Relaxed structures from a DFT study of Ir on Ga's site in GaAs (F-43m)

They can include metastable forms and reference structures, such as a clean host or a free molecule. Learned potentials proposed many of the starting structures, and made any amorphous part.

A periodic cell (As128Ga127Ir, net moment 2 μB), relaxed in DD-r2SCAN (8.6% exact exchange):
256
Lattice="-11.3152 11.3152 11.3152 11.3152 -11.3152 11.3152 11.3152 11.3152 -11.3152" pbc="T T T"
As 9.897 12.626 -9.896
Ga 11.317 8.538 -8.497
Ga 8.445 11.303 -8.446
As 7.069 7.077 -7.07
As 12.728 7.096 -7.082
As 9.89 9.905 -7.055
As 7.046 12.735 -7.046
Ga 5.657 5.658 -5.658
Ga 11.314 5.673 -5.666
Ga 8.481 14.143 -5.65
Ga 8.48 8.485 -5.646
Ga 5.639 11.313 -5.64
As 7.075 4.245 -4.245
As 12.727 4.252 -4.25
As 4.238 7.064 -4.239
As 9.9 7.073 -4.238
As 7.063 9.899 -4.235
As 4.23 12.734 -4.231
As 9.897 12.729 -4.236
Ga 11.314 2.833 -2.834
Ga 2.825 5.643 -2.826
Ga 8.486 5.656 -2.827
Ga 14.141 5.659 -2.828
Ga 5.65 8.481 -2.823
Ga 11.314 8.488 -2.824
Ga 2.82 11.314 -2.82
Ga 8.479 11.316 -2.824
Ga 5.649 14.151 -2.823
Ga 2.82 16.997 -2.821
As 4.232 4.22 -1.414
As 9.901 4.243 -1.414
As 15.552 4.242 -1.414
As 1.41 7.057 -1.411
As 7.064 7.064 -1.412
As 12.729 7.073 -1.412
As 4.236 9.897 -1.411
As 9.896 9.901 -1.412
As 1.409 12.735 -1.41
As 7.064 12.733 -1.411
As 4.234 15.572 -1.412
As 1.407 18.425 -1.408
Ir -0.001 0 0
Ga 5.666 0 0
Ga 11.314 0 0
Ga 16.962 0 0
Ga 2.818 2.779 -0.003
Ga 8.489 2.827 0
Ga 14.139 2.827 0
Ga 19.811 2.778 0.004
Ga -0.001 5.631 0.001
Ga 5.648 5.643 0.001
Ga 16.98 5.643 0
Ga 11.314 5.658 0
Ga 2.823 8.477 0
Ga 8.479 8.483 0
Ga -0.001 11.315 0
Ga 5.649 11.315 0
Ga 8.479 14.148 0
Ga 2.823 14.154 0.001
Ga -0.001 16.999 0
As 7.078 -1.414 1.418
As 12.726 -1.415 1.419
As 18.369 -1.41 1.424
As 1.417 -1.31 1.418
As 4.259 1.411 1.424
As 9.902 1.415 1.419
As 15.55 1.414 1.418
As 1.407 4.205 1.409
As 7.076 4.242 1.415
As 12.727 4.243 1.415
As 18.396 4.219 1.415
As -1.413 7.057 1.412
As 4.235 7.058 1.413
As 9.899 7.073 1.413
As 15.564 7.063 1.413
As 1.409 9.896 1.411
As 7.064 9.898 1.412
As -1.412 12.735 1.411
As 4.236 12.734 1.412
As 9.895 12.73 1.413
As 1.41 15.574 1.412
As -1.41 18.426 1.409
Ga 5.663 -2.827 2.833
Ga 11.314 -2.832 2.835
Ga 16.961 -2.83 2.834
Ga 8.49 -0.001 2.835
Ga 14.138 0.001 2.835
Ga -0.005 2.779 2.82
Ga 5.667 2.831 2.834
Ga 11.314 2.832 2.835
Ga 16.964 2.827 2.833
Ga -2.828 5.643 2.827
Ga 2.82 5.634 2.822
Ga 8.487 5.659 2.828
Ga 14.142 5.656 2.827
Ga -0.002 8.477 2.824
Ga 5.649 8.48 2.824
Ga 11.314 8.489 2.825
Ga -2.822 11.314 2.821
Ga 2.82 11.316 2.821
Ga 8.479 11.314 2.825
Ga 5.65 14.15 2.824
Ga -0.001 14.154 2.824
Ga -2.823 16.997 2.822
Ga 2.825 16.987 2.827
Ga 2.868 0.013 2.87
As 7.075 -4.245 4.246
As -1.416 4.22 4.234
As 4.244 4.238 4.246
As 15.553 4.245 4.246
As -4.241 7.064 4.24
As 1.412 7.058 4.236
As 7.068 7.07 4.239
As 12.728 7.073 4.239
As -1.412 9.897 4.237
As 4.23 9.897 4.232
As 9.897 9.901 4.237
As -4.232 12.734 4.232
As 1.41 12.734 4.237
As 7.063 12.731 4.235
As -1.414 15.572 4.236
As 4.238 15.567 4.24
As 12.726 -4.252 4.251
As 4.267 -1.419 4.269
As 9.902 -1.417 4.251
As 15.549 -1.416 4.251
As 1.422 1.411 4.261
As 7.079 1.416 4.251
As 12.726 1.417 4.251
As 9.901 4.252 4.25
Ga -5.641 11.313 5.641
Ga 5.639 11.318 5.641
Ga 8.48 14.146 5.647
Ga 5.657 -5.657 5.658
Ga 2.832 -2.827 5.665
Ga 8.49 -2.835 5.665
Ga 14.138 -2.834 5.664
Ga -0.001 0 5.668
Ga 5.674 0.003 5.675
Ga 11.314 0 5.665
Ga 2.832 2.831 5.669
Ga 8.49 2.834 5.664
Ga 14.138 2.836 5.665
Ga -0.001 5.643 5.65
Ga -5.659 5.658 5.658
Ga 5.656 5.658 5.658
Ga 11.314 5.672 5.666
Ga -2.825 8.481 5.652
Ga 2.823 8.48 5.651
Ga 8.481 8.488 5.651
Ga -0.001 11.315 5.651
Ga 2.823 14.15 5.652
Ga -2.825 14.151 5.651
As 7.046 9.895 7.047
As -7.048 12.735 7.048
As 9.901 -4.257 7.08
As 4.245 -4.245 7.076
As 1.416 -1.414 7.079
As 7.083 -1.418 7.084
As 12.725 -1.419 7.079
As 4.25 1.416 7.081
As 9.903 1.419 7.079
As -4.247 4.245 7.076
As 1.413 4.242 7.077
As 7.074 4.251 7.076
As 12.727 4.257 7.08
As -7.071 7.077 7.07
As -1.414 7.064 7.066
As 4.238 7.07 7.07
As 9.899 7.095 7.082
As -4.236 9.899 7.065
As 1.411 9.898 7.065
As -1.413 12.733 7.065
As 4.234 12.731 7.065
As 9.89 12.726 7.056
As 7.069 15.553 7.07
Ga -8.447 11.303 8.446
Ga 8.445 11.327 8.446
Ga 8.492 -5.681 8.494
Ga 5.664 -2.835 8.492
Ga 11.314 -2.839 8.492
Ga 2.834 -0.001 8.491
Ga 8.493 0.001 8.495
Ga -0.001 2.827 8.491
Ga 5.663 2.834 8.492
Ga 11.313 2.839 8.492
Ga -2.828 5.656 8.488
Ga 2.827 5.659 8.489
Ga 8.487 5.672 8.489
Ga -5.648 8.485 8.482
Ga -0.001 8.483 8.481
Ga 5.649 8.488 8.483
Ga 11.309 8.537 8.496
Ga -2.825 11.316 8.481
Ga 2.823 11.314 8.481
Ga -5.652 14.143 8.483
Ga 5.646 14.146 8.482
As 9.906 -7.11 9.907
As 7.078 -4.257 9.903
As 4.249 -1.417 9.904
As 9.903 -1.42 9.905
As 1.417 1.415 9.903
As 7.077 1.419 9.904
As -1.416 4.243 9.903
As 4.249 4.252 9.903
As 9.902 4.259 9.904
As -4.239 7.073 9.901
As 1.411 7.073 9.901
As 7.081 7.096 9.901
As -7.056 9.905 9.892
As -1.413 9.901 9.897
As 4.235 9.901 9.899
As 9.896 10.004 9.898
As -9.898 12.626 9.899
As -4.238 12.729 9.898
As 1.411 12.73 9.897
As 7.054 12.726 9.892
Ga 2.834 -2.832 11.316
Ga 8.49 -2.839 11.316
Ga -0.001 0 11.316
Ga 5.664 0 11.316
Ga 2.833 2.832 11.316
Ga 8.49 2.839 11.315
Ga -5.667 5.673 11.316
Ga -0.001 5.658 11.316
Ga 5.664 5.672 11.316
Ga -8.498 8.537 11.319
Ga -2.826 8.488 11.316
Ga 2.824 8.488 11.316
Ga 8.495 8.537 11.311
As 1.417 -1.415 12.728
As 7.077 -1.418 12.727
As 4.249 1.418 12.727
As 1.413 4.243 12.728
As -4.251 4.252 12.728
As 7.078 4.257 12.728
As -7.084 7.096 12.73
As -1.414 7.073 12.73
As 4.237 7.073 12.73
Ga 5.663 -2.834 14.139
Ga 2.833 0.001 14.14
Ga -0.001 2.827 14.141
Ga 5.664 2.836 14.14
Ga -2.829 5.659 14.143
Ga 2.826 5.656 14.144
As 4.25 -1.416 15.551
As 1.416 1.414 15.552
As -1.416 4.242 15.554
As 4.245 4.245 15.555
Ga 2.832 -2.83 16.962
Ga -0.001 0 16.964
Ga 2.832 2.827 16.966
Ga -0.001 5.643 16.982
As 1.422 -1.411 18.371
As 1.413 4.219 18.398
Ga 0.002 2.778 19.813

A periodic cell (As128Ga127Ir, charge -1, net moment 3 μB), relaxed in DD-r2SCAN (8.6% exact exchange):
256
Lattice="-11.3152 11.3152 11.3152 11.3152 -11.3152 11.3152 11.3152 11.3152 -11.3152" pbc="T T T"
Ga 11.337 8.499 -8.499
Ga 8.498 11.338 -8.498
As 7.075 7.076 -7.075
As 12.731 7.067 -7.067
As 9.902 9.903 -7.084
As 7.066 12.732 -7.067
Ga 5.661 5.662 -5.662
Ga 11.319 5.656 -5.656
Ga 8.493 8.494 -5.667
Ga 5.655 11.32 -5.656
As 7.074 4.246 -4.245
As 12.73 4.24 -4.239
As 4.245 7.075 -4.245
As 9.901 7.074 -4.246
As 7.073 9.902 -4.246
As 4.239 12.731 -4.239
Ga 5.655 2.833 -2.832
Ga 11.315 2.826 -2.826
Ga 16.981 2.821 -2.82
Ga 2.832 5.656 -2.832
Ga 8.488 5.66 -2.831
Ga 14.146 5.654 -2.826
Ga 5.659 8.489 -2.831
Ga 11.316 8.487 -2.832
Ga 2.825 11.316 -2.826
Ga 8.486 11.317 -2.832
Ga 5.653 14.147 -2.826
Ga 2.82 16.982 -2.82
As 1.389 1.39 -1.389
As 7.066 1.414 -1.414
As 12.73 1.413 -1.413
As 18.398 1.412 -1.412
As 4.247 4.248 -1.416
As 9.899 4.243 -1.414
As 15.56 4.241 -1.413
As 1.413 7.067 -1.414
As 7.074 7.075 -1.415
As 12.729 7.072 -1.414
As 4.242 9.9 -1.414
As 9.901 9.902 -1.416
As 1.412 12.732 -1.413
As 7.071 12.73 -1.414
As 4.24 15.561 -1.413
As 1.411 18.399 -1.412
Ir -0.001 0 0
Ga 5.644 0 0
Ga 11.314 0 0
Ga 16.985 0 0
Ga 2.815 2.816 -0.022
Ga 8.481 2.828 -0.002
Ga 14.147 2.828 0.003
Ga -0.001 5.645 0.001
Ga 5.658 5.659 -0.004
Ga 11.314 5.657 0
Ga 2.827 8.482 -0.002
Ga 8.487 8.488 0
Ga -0.001 11.315 0
Ga 5.656 11.315 0
Ga 2.827 14.148 0.003
Ga -0.001 16.986 0
As 1.389 -1.39 1.39
As 7.066 -1.414 1.415
As 12.731 -1.413 1.413
As 18.398 -1.413 1.413
As -1.391 1.39 1.391
As 4.23 1.412 1.413
As 9.898 1.413 1.413
As 15.562 1.414 1.415
As 1.411 4.231 1.413
As 7.068 4.241 1.413
As 12.729 4.243 1.415
As -1.416 7.067 1.415
As 4.24 7.069 1.414
As 9.899 7.072 1.415
As 1.412 9.899 1.413
As 7.071 9.9 1.415
As -1.414 12.732 1.413
As 4.242 12.73 1.415
As 1.413 15.563 1.415
As -1.414 18.399 1.413
Ga 5.655 -2.833 2.833
Ga 11.315 -2.827 2.827
Ga 16.981 -2.821 2.821
Ga 2.815 -0.023 2.817
Ga 8.481 -0.002 2.828
Ga 14.147 0.002 2.828
Ga -0.024 2.816 2.817
Ga 5.647 2.821 2.821
Ga 11.313 2.826 2.827
Ga 16.973 2.833 2.833
Ga 2.82 5.648 2.821
Ga -2.834 5.656 2.833
Ga 8.482 5.654 2.827
Ga 14.14 5.66 2.832
Ga -0.004 8.482 2.828
Ga 5.653 8.483 2.827
Ga 11.312 8.487 2.833
Ga -2.828 11.316 2.827
Ga 2.825 11.314 2.827
Ga 8.486 11.313 2.833
Ga 0.001 14.148 2.828
Ga 5.659 14.141 2.832
Ga -2.822 16.982 2.821
Ga 2.832 16.974 2.833
As 7.074 -4.246 4.246
As 12.73 -4.24 4.24
As 4.247 -1.417 4.248
As 9.899 -1.415 4.243
As 15.56 -1.413 4.242
As 1.411 1.412 4.232
As 7.068 1.413 4.242
As 12.729 1.414 4.243
As -1.418 4.248 4.248
As 4.238 4.239 4.24
As 9.898 4.24 4.24
As 15.554 4.246 4.246
As -4.247 7.075 4.246
As 1.412 7.069 4.242
As 7.068 7.069 4.241
As 12.727 7.074 4.247
As -1.416 9.9 4.244
As 4.238 9.9 4.24
As 9.9 9.901 4.248
As -4.241 12.731 4.24
As 1.413 12.73 4.244
As 7.073 12.728 4.247
As -1.414 15.561 4.242
As 4.245 15.555 4.246
Ga -0.001 0 5.645
Ga 2.82 2.821 5.648
Ga 5.661 -5.662 5.663
Ga 11.319 -5.656 5.657
Ga 2.832 -2.833 5.657
Ga 8.488 -2.832 5.661
Ga 14.146 -2.826 5.655
Ga 5.658 -0.005 5.66
Ga 11.314 0 5.658
Ga -2.834 2.833 5.657
Ga 8.482 2.826 5.655
Ga 14.14 2.832 5.661
Ga -5.663 5.662 5.663
Ga -0.006 5.659 5.66
Ga 5.652 5.653 5.653
Ga 11.309 5.656 5.657
Ga -2.833 8.489 5.661
Ga 2.825 8.483 5.655
Ga 8.481 8.482 5.659
Ga -5.657 11.32 5.657
Ga -0.001 11.315 5.658
Ga 5.655 11.31 5.657
Ga -2.827 14.147 5.655
Ga 2.831 14.141 5.661
As 7.074 -7.076 7.076
As 12.73 -7.067 7.068
As 4.245 -4.246 7.075
As 9.901 -4.247 7.074
As 1.413 -1.415 7.068
As 7.074 -1.416 7.076
As 12.729 -1.415 7.072
As -1.416 1.414 7.068
As 4.24 1.413 7.069
As 9.899 1.415 7.072
As -4.247 4.246 7.075
As 1.412 4.241 7.069
As 7.068 4.24 7.07
As 12.727 4.246 7.074
As -7.077 7.076 7.076
As -1.417 7.075 7.076
As 4.239 7.069 7.07
As 9.897 7.067 7.068
As -4.248 9.902 7.074
As 1.414 9.9 7.072
As 7.066 9.899 7.068
As -7.069 12.732 7.068
As -1.416 12.73 7.072
As 4.245 12.728 7.074
Ga 11.337 -8.499 8.499
Ga 8.493 -5.667 8.495
Ga 5.659 -2.832 8.489
Ga 11.316 -2.833 8.488
Ga 2.827 -0.002 8.483
Ga 8.487 -0.001 8.489
Ga -0.003 2.828 8.483
Ga 5.653 2.826 8.484
Ga 11.312 2.833 8.488
Ga -2.833 5.66 8.489
Ga 2.825 5.654 8.484
Ga 8.481 5.658 8.483
Ga -5.668 8.494 8.495
Ga -0.002 8.489 8.489
Ga 5.657 8.482 8.483
Ga 11.291 8.499 8.499
Ga -8.5 11.338 8.499
Ga -2.834 11.317 8.488
Ga 2.831 11.313 8.488
Ga 8.498 11.293 8.499
As 9.902 -7.084 9.903
As 7.073 -4.247 9.903
As 4.242 -1.415 9.901
As 9.901 -1.417 9.903
As 1.412 1.413 9.899
As 7.071 1.415 9.901
As -1.416 4.243 9.901
As 4.238 4.239 9.9
As 9.9 4.248 9.901
As -4.248 7.074 9.903
As 1.414 7.072 9.901
As 7.066 7.067 9.899
As -7.085 9.903 9.903
As -1.418 9.902 9.903
As 4.247 9.901 9.901
As 9.924 9.925 9.926
Ga 8.498 -8.499 11.338
Ga 5.655 -5.656 11.321
Ga 2.825 -2.827 11.317
Ga 8.486 -2.833 11.318
Ga -0.001 0 11.316
Ga 5.656 0 11.316
Ga -2.828 2.826 11.317
Ga 2.825 2.826 11.315
Ga 8.486 2.833 11.313
Ga -5.657 5.656 11.32
Ga -0.001 5.657 11.316
Ga 5.655 5.656 11.311
Ga -8.5 8.499 11.338
Ga -2.834 8.487 11.318
Ga 2.832 8.487 11.313
Ga 8.498 8.499 11.293
As 7.066 -7.067 12.732
As 4.238 -4.24 12.731
As 1.412 -1.413 12.732
As 7.071 -1.415 12.73
As -1.414 1.413 12.732
As 4.242 1.414 12.731
As -4.241 4.24 12.731
As 1.413 4.243 12.731
As 7.073 4.246 12.729
As -7.068 7.067 12.732
As -1.416 7.072 12.73
As 4.245 7.074 12.729
Ga 5.653 -2.826 14.147
Ga 2.827 0.002 14.148
Ga 0.001 2.828 14.148
Ga 5.659 2.832 14.142
Ga -2.827 5.654 14.147
Ga 2.831 5.66 14.142
As 4.24 -1.413 15.562
As 1.413 1.414 15.564
As -1.414 4.241 15.562
As 4.245 4.246 15.556
Ga 2.82 -2.821 16.983
Ga -0.001 0 16.986
Ga -2.822 2.821 16.983
Ga 2.832 2.833 16.974
As 1.411 -1.412 18.4
As -1.414 1.412 18.4

A periodic cell (As128Ga127Ir, charge +1, net moment 1 μB), relaxed in r2SCAN:
256
Lattice="-11.3358 11.3358 11.3358 11.3358 -11.3358 11.3358 11.3358 11.3358 -11.3358" pbc="T T T"
Ga 11.328 8.52 -8.5
Ga 8.509 11.302 -8.51
As 7.082 7.086 -7.082
As 12.759 7.098 -7.091
As 9.921 9.918 -7.071
As 7.101 12.752 -7.101
Ga 5.664 5.664 -5.664
Ga 11.329 5.676 -5.672
Ga 8.494 8.496 -5.658
Ga 5.675 11.328 -5.675
As 12.75 4.258 -4.256
As 4.257 12.754 -4.258
As 7.08 4.248 -4.249
As 4.246 7.077 -4.246
As 9.916 7.084 -4.246
As 7.081 9.917 -4.246
Ga 5.667 2.828 -2.828
Ga 11.333 2.838 -2.838
Ga 2.827 5.659 -2.828
Ga 8.498 5.664 -2.83
Ga 14.165 5.671 -2.833
Ga 5.661 8.497 -2.83
Ga 11.334 8.502 -2.829
Ga 2.836 11.335 -2.837
Ga 8.498 11.336 -2.829
Ga 5.667 14.171 -2.836
Ga 2.833 17.013 -2.834
As 7.09 1.416 -1.417
As 12.75 1.419 -1.419
As 4.234 4.229 -1.414
As 9.919 4.251 -1.417
As 15.58 4.251 -1.417
As 1.415 7.081 -1.416
As 7.076 7.076 -1.416
As 12.752 7.086 -1.415
As 4.248 9.918 -1.417
As 9.914 9.917 -1.415
As 1.418 12.754 -1.419
As 7.081 12.755 -1.416
As 4.247 15.593 -1.418
As 1.411 18.439 -1.411
As 1.349 1.349 -1.35
Ga 5.68 0.002 0.005
Ga 11.335 0 0
Ga 2.826 2.809 0.03
Ga 8.506 2.833 0.001
Ga 14.165 2.833 0
Ga 19.844 2.81 -0.03
Ga -0.001 5.665 0
Ga 5.659 5.657 0.007
Ga 11.335 5.668 0
Ga 17.012 5.657 -0.006
Ga 2.831 8.501 0
Ga 8.496 8.498 0.002
Ga -0.001 11.337 0
Ga 5.664 11.337 -0.001
Ga 2.832 14.173 -0.002
Ga -0.001 17.009 0
Ir 0 22.597 0.001
As -1.351 1.349 1.349
As 7.092 -1.417 1.419
As 12.75 -1.419 1.421
As 1.436 -1.33 1.437
As 4.269 1.415 1.431
As 9.921 1.419 1.42
As 15.58 1.416 1.417
As 1.419 4.25 1.42
As 18.436 4.229 1.414
As 7.09 4.251 1.417
As 12.751 4.251 1.417
As -1.416 7.081 1.416
As 4.248 7.083 1.416
As 9.919 7.086 1.415
As 1.413 9.918 1.414
As 7.081 9.919 1.414
As -1.42 12.754 1.419
As 4.246 12.755 1.414
As 1.414 15.591 1.415
As -1.412 18.439 1.411
Ga 5.678 -2.832 2.838
Ga 11.334 -2.838 2.84
Ga 16.993 -2.84 2.841
Ga 8.507 0.001 2.838
Ga 14.165 0 2.837
Ga 0.03 2.809 2.827
Ga 5.683 2.842 2.845
Ga 11.337 2.838 2.838
Ga 17.003 2.828 2.829
Ga -2.829 5.659 2.828
Ga 2.839 5.67 2.84
Ga 8.505 5.671 2.834
Ga 14.173 5.664 2.831
Ga -0.001 8.501 2.832
Ga 5.666 8.503 2.832
Ga 11.337 8.502 2.83
Ga -2.838 11.335 2.837
Ga 2.826 11.339 2.827
Ga 8.498 11.337 2.829
Ga -0.003 14.173 2.832
Ga 5.662 14.174 2.827
Ga -2.835 17.013 2.834
Ga 2.831 17.006 2.832
Ga 2.889 0.019 2.89
As -1.415 4.229 4.235
As 15.59 4.248 4.249
As -4.247 7.077 4.247
As 1.415 7.083 4.249
As 7.083 7.083 4.247
As 12.754 7.084 4.247
As -1.418 9.918 4.249
As 4.239 9.917 4.24
As 9.916 9.918 4.244
As 1.413 12.755 4.247
As 7.077 12.754 4.242
As -1.419 15.593 4.248
As 4.248 15.59 4.249
As 7.089 -4.253 4.253
As 12.751 -4.259 4.259
As 4.28 -1.427 4.281
As 9.921 -1.417 4.255
As 15.582 -1.419 4.254
As 1.43 1.415 4.27
As 7.093 1.419 4.258
As 12.751 1.419 4.255
As 4.254 4.252 4.255
As 9.92 4.259 4.257
As -4.258 12.754 4.258
Ga 5.648 11.343 5.649
Ga 5.664 -5.665 5.665
Ga 2.837 -2.832 5.678
Ga 8.504 -2.833 5.669
Ga 14.165 -2.839 5.674
Ga 0.004 0.002 5.681
Ga 5.687 0.007 5.688
Ga 11.336 0.001 5.672
Ga -2.829 2.828 5.668
Ga 2.844 2.842 5.684
Ga 8.508 2.839 5.674
Ga 14.171 2.835 5.668
Ga -5.665 5.664 5.664
Ga 0.006 5.657 5.66
Ga 5.67 5.671 5.671
Ga 11.341 5.677 5.673
Ga -2.831 8.497 5.662
Ga 2.831 8.503 5.667
Ga 8.498 8.504 5.658
Ga -5.676 11.328 5.675
Ga -0.002 11.337 5.665
Ga 11.331 11.337 5.655
Ga -2.837 14.171 5.668
Ga 2.826 14.174 5.662
Ga 8.49 14.178 5.652
As 4.252 -4.253 7.09
As 9.92 -4.253 7.087
As 1.418 -1.417 7.092
As 7.096 -1.419 7.097
As 12.752 -1.417 7.087
As -1.418 1.416 7.091
As 4.257 1.419 7.094
As 9.922 1.419 7.089
As -4.249 4.248 7.081
As 1.416 4.251 7.091
As 7.087 4.254 7.087
As 12.754 4.257 7.088
As -7.083 7.086 7.082
As -1.416 7.076 7.077
As 4.246 7.083 7.083
As 9.912 7.099 7.092
As -4.247 9.917 7.082
As 1.413 9.919 7.082
As 7.055 9.909 7.055
As 12.75 9.919 7.071
As -7.102 12.752 7.102
As -1.417 12.755 7.081
As 4.241 12.754 7.078
As 9.905 12.751 7.066
As 7.08 15.587 7.081
Ga 8.446 11.356 8.447
Ga 8.495 -5.666 8.496
Ga 5.669 -2.833 8.505
Ga 11.336 -2.835 8.504
Ga 2.837 0.001 8.508
Ga 8.508 0.003 8.509
Ga 0 2.833 8.507
Ga 5.673 2.839 8.509
Ga 11.337 2.837 8.504
Ga -2.831 5.664 8.498
Ga 2.833 5.671 8.506
Ga 8.503 5.67 8.504
Ga -5.659 8.496 8.495
Ga 0.001 8.498 8.497
Ga 5.657 8.504 8.499
Ga 11.342 8.521 8.501
Ga -8.511 11.302 8.51
Ga -2.83 11.336 8.499
Ga 2.828 11.337 8.499
Ga 5.652 14.178 8.491
As 9.916 -7.086 9.916
As 7.086 -4.253 9.921
As 4.254 -1.417 9.922
As 9.921 -1.418 9.922
As 1.419 1.419 9.922
As 7.088 1.419 9.922
As -1.418 4.251 9.92
As 4.256 4.259 9.921
As 9.92 4.255 9.921
As -4.247 7.084 9.917
As 1.414 7.086 9.919
As 7.091 7.099 9.913
As -7.072 9.918 9.922
As -1.416 9.917 9.915
As 4.243 9.918 9.917
As 9.899 10.007 9.9
As 7.065 12.751 9.906
Ga 2.839 -2.838 11.335
Ga 8.503 -2.835 11.337
Ga -0.001 0 11.336
Ga 5.671 0.001 11.337
Ga -2.839 2.838 11.334
Ga 2.838 2.838 11.338
Ga 8.503 2.837 11.338
Ga -5.673 5.676 11.33
Ga -0.001 5.668 11.336
Ga 5.672 5.677 11.342
Ga -8.501 8.52 11.329
Ga -2.83 8.502 11.334
Ga 2.829 8.502 11.338
Ga 8.5 8.521 11.343
Ga 5.654 11.337 11.332
As 4.259 -4.259 12.752
As 1.42 -1.419 12.751
As 7.086 -1.417 12.753
As -1.42 1.419 12.75
As 4.254 1.419 12.752
As -4.257 4.258 12.751
As 1.416 4.251 12.752
As 7.087 4.257 12.755
As -7.092 7.098 12.759
As -1.416 7.086 12.753
As 4.246 7.084 12.755
As 7.071 9.919 12.75
Ga 5.673 -2.839 14.166
Ga 2.836 0 14.166
Ga -0.001 2.833 14.165
Ga 5.667 2.835 14.172
Ga -2.834 5.671 14.166
Ga 2.83 5.664 14.174
As 4.253 -1.419 15.583
As 1.417 1.416 15.581
As 4.248 4.248 15.591
As -1.418 4.251 15.581
Ga 2.841 -2.84 16.994
Ga 2.828 2.828 17.004
Ga -0.007 5.657 17.012
As 1.413 4.229 18.437
Ga -0.031 2.81 19.844
